- monoclinic HfS5SeSn2 (Cm), -4.5% strain applied along the [001] axis: r2SCAN+D3(BJ) d_max from S to its first coordination shell 2.606 Å, ⟨ε⊥⟩ 1.462 %
- tetragonal CuHfN2 (I4_1/amd): PET-OMat-S (machine-learned potential) G_Hill 76.84 GPa, VRH Young's modulus 201.4 GPa, C11 401.6 GPa, C12 184.5 GPa, C13 125.6 GPa, C33 156.1 GPa
- trigonal O6RuSrTe (P312): r2SCAN+D3(BJ) calculated band gap 0.40 eV
- rhombohedral Cd2SSe4Zn3 (R3m), (11-20) plane strained biaxially by -4.5%, remaining dimensions unchanged: Stillinger-Weber (force field) (remark: without LO-TO splitting) maximum zone-center phonon frequency (no LO-TO splitting) 457 cm^-1
- rhombohedral Cl3NaZn (R-3): PBEsol+U+SOC CBM effective mass 0.39 m_0
- tetragonal FeOPdTe (P4/nmm): r²SCAN (remark: doubtful: it relaxed to a cell whose proportions differ from the given one's by over 8%) electronic density of states near the Fermi level (within about 0.2 eV) 0.433 states/eV per atom, spin polarization near EF -29.15 %, G_Hill 26.29 GPa, VRH Young's modulus 71.76 GPa, C11 176.6 GPa, C12 118.9 GPa
- tetragonal Al4CaZn3 (P4/mmm): GGA-PBEsol frequency of the lowest Γ-point optical mode (negative values denote imaginary frequencies) 89.02 cm^-1, phonon-limited basal-plane resistivity at 300 K 8.465 μΩ-cm, ρc (phonon-limited, 300 K) 22.02 μΩ-cm, total EPC strength λ 0.330, mean free path of electrons at 300 K 14.46 nm
- orthorhombic FeSn (iron monostannide) (Cmmm): r²SCAN electronic density of states near the Fermi level (within about 0.4 eV) 0.513 states/eV per atom, spin polarization near EF -14.05 %, maximum atom-resolved spin moment 2.611 Bohr magnetons; vs experiment: FeSn (hexagonal, P6/mmm): ordered moment = 1.5 μB (for Fe, neutron diffraction)